Simulation summary

trigonal HfMoN2 (P-3m1), (11-20)-plane biaxial strain: +2%, cell clamped out of plane by DFT (PBE) => mean distance to the nearest neighbour 2.260 Å, shortest distance from Hf to its first shell of neighbours 2.293 Å, longest distance from Hf to its first shell of neighbours 2.299 Å
rhombohedral GaAl (R-3m), (0001)-plane biaxial strain: -3%, cell clamped out of plane by DFT (PBEsol) (remark: doubtful: the k-mesh, or the interpolation on it, may be too coarse) => mean distance to the nearest neighbour 2.802 Å, shortest distance from Al to its first shell of neighbours 2.802 Å, longest distance from Al to its first shell of neighbours 2.849 Å